Formula	Space group	System	Functional	Remark	Binding energy E_b between the vacancy and the Br interstitial (zero-point vibrations omitted, positive if binding is favourable) [eV]	Trapping energy of interstitial bromine at the vacancy (positive if trapping is favourable, including r2SCAN zero-point energy) [eV]
HfN	Fm-3m	Br trapped at a vacancy of Hf, Br next to 6 N and 4 Hf	RPBE on rescaled r²SCAN geometries	not checked against measurements; the small cell strains the interstitial, raising its energy	4.67	4.68
iridium monosilicide	Pnma, No. 62	Br at a vacancy trap on the Ir sublattice, bromine with 6 Si and 1 Ir in its coordination shell	r²SCAN+rVV10 on rescaled r²SCAN geometries	not checked against measurements; the lowest interstitial has a host atom off its site, which may take a high barrier to reach; the small cell strains the interstitial, raising its energy	3.51	3.50
titanium trialuminide	I4/mmm, No. 139	Br at a vacancy trap on the Al sublattice, most stable Al vacancy site, Br with 4 Ti and 8 Al neighbors	r²SCAN+rVV10 on rescaled r²SCAN geometries	not checked against measurements	5.34	5.33